- simple cubic Ge, substitutional bismuth impurity, 1 in 32: LAK (remark: doubtful: it includes the strain energy of another functional's geometry) substitution energy 0.85 eV
- AgAl2CuO4 (No. 187), nitrogen on the oxygen site (next to 3 Al and 1 Cu), 1 in 16: SevenNet-0 (machine-learned potential) substitution energy 4.37 eV
- GeSiW (No. 8), gallium on the silicon site (next to 5 Ge and 5 W), 1 in 12: optB88-vdW (remark: doubtful: it includes the strain energy of another functional's geometry) substitution energy 0.09 eV
- PtSSe3Sn (No. 156), arsenic on the selenium site (site 1 of 3), 1 in 12: PBE+rVV10L (remark: doubtful: it includes the strain energy of another functional's geometry) substitution energy 0.50 eV
- rutile GeO2 (P42/mnm), Cl substituting for O, 1 in 16: DFT (PBE) (remark: doubtful: it includes the strain energy of another functional's geometry) substitution energy 4.30 eV
- HfSTe (No. 156), iodine on the sulfur site, 1 in 9: PBE+D3(BJ) substitution energy 1.15 eV
- InSc3N4 (Pmm2), Mn substituting for Sc (site 3 of 3), under +2% of biaxial strain in the (001) plane ({10-10} on the underlying hexagonal axes), 1 in 12: MACE-MPA-0 (machine-learned potential) substitution energy 3.71 eV
- cubic antiperovskite ClNa3O, lithium on the sodium site, 1 in 24: DFT (PBEsol) substitution energy -0.53 eV
- hexagonal Li3P (No. 194), cadmium on the lithium site (9-fold site), under +2% of biaxial strain in the (0001) plane, 1 in 54: DFT (PBEsol) (remark: doubtful) substitution energy 1.18 eV
- Ge7Sn (No. 25), antimony on the tin site, 1 in 4: MACE-MPA-0 (machine-learned potential) substitution energy 0.24 eV
- AlIn3O6 (No. 146), germanium on the indium site (site 1 of 3), 1 in 12: DFT-LDA (remark: doubtful: it includes the strain energy of another functional's geometry) substitution energy 1.24 eV
- Sn3GeO8 (Immm), F substituting for O (site 3 of 3), 1 in 16: SevenNet-l3i5 (machine-learned potential) substitution energy -0.21 eV